AlCGaO in Pm by revPBE+D3 (remark: doubtful: it includes the strain energy of another functional's geometry) → E_mix (ref. Ga2CO and Al2CO, both R3m) -7.212 meV atom⁻¹